Simulation summary

PBE gives the L10 PtFe(110) surface (P4/mmm, No. 123) (d_slab = 3.8 Å) a density of states within about 0.2 eV of the Fermi level of 0.944 states/eV per atom, a spin polarisation near the Fermi level of -56.90 % and a largest spin moment on one atom of 3.086 μB.

LDA predicts that the (101) surface of cobalt nickel silicide CoNiSi4 (P4/mmm, No. 123) (d_slab = 9.2 Å) has a density of states within about 0.2 eV of the Fermi level of 0.215 states/eV per atom.

r2SCAN gives the (001) surface of CoFe intermetallic (P2/c, No. 13) (d_slab = 3.4 Å) a density of states within about 0.2 eV of the Fermi level of 0.717 states/eV per atom, a spin polarisation near the Fermi level of -62.06 % and a largest spin moment on one atom of 3.034 μB.

r2SCAN gives Cu2Al3 (P-3m1) (remark: doubtful: the k-mesh, or the interpolation on it, may be too coarse) a density of states within about 0.2 eV of the Fermi level of 0.236 states/eV per atom.

PBEsol predicts that the (100) surface of Ta2WMo2 intermetallic (C2/m, No. 12) (d_slab = 6.5 Å) has a density of states within about 0.2 eV of the Fermi level of 1.210 states/eV per atom.

LDA predicts that the cadmium oxide CdO (Fm-3m, No. 225) has a density of states within about 0.2 eV of the Fermi level of 0.228 states/eV per atom and a mean Fermi velocity of 2.429 10⁵ m/s.

PBEsol gives the ScCu2N2I(11-20) surface (P-6m2, No. 187) (d_slab = 4.8 Å) a density of states within about 0.2 eV of the Fermi level of 0.758 states/eV per atom.

r2SCAN gives the hafnium tungsten nitride HfWN2 (P-6m2, No. 187) a density of states within about 0.2 eV of the Fermi level of 0.121 states/eV per atom.

LDA predicts that the (100) surface of zirconium titanium silicide ZrTiSi2 (Pmn2_1, No. 31) (d_slab = 5.6 Å) has a density of states within about 0.2 eV of the Fermi level of 0.555 states/eV per atom.

LDA gives the (10-10) surface of LiMg2 intermetallic (R32, No. 155) (d_slab = 9.5 Å) (remark: doubtful) a density of states within about 0.2 eV of the Fermi level of 0.469 states/eV per atom.

PBEsol predicts that the alpha-Fe(001) surface (d_slab = 8.5 Å) has a density of states within about 0.2 eV of the Fermi level of 1.218 states/eV per atom, a spin polarisation near the Fermi level of -33.49 % and a largest spin moment on one atom of 2.958 μB.

LDA predicts that a (001) film of Ti2Zn intermetallic (thickness of about 11 Å, with substitution of the outermost Ti by Zr) has a density of states within about 0.2 eV of the Fermi level of 0.982 states/eV per atom.

PBE gives the (001) surface of W2MoSi6 (C2/m) (8.9 Å film) a density of states within about 0.2 eV of the Fermi level of 0.489 states/eV per atom.

LDA predicts that the (010) surface of RuAl2N3 (Pmmn) (6.2 Å film) has a density of states within about 0.2 eV of the Fermi level of 0.558 states/eV per atom.

PBEsol gives the (100) surface of ZrTiN2 (Pmmn) (9.3 Å film) a density of states within about 0.2 eV of the Fermi level of 0.455 states/eV per atom.

PBE gives CoNiAl2 intermetallic (P2_1, No. 4) a density of states within about 0.2 eV of the Fermi level of 0.768 states/eV per atom.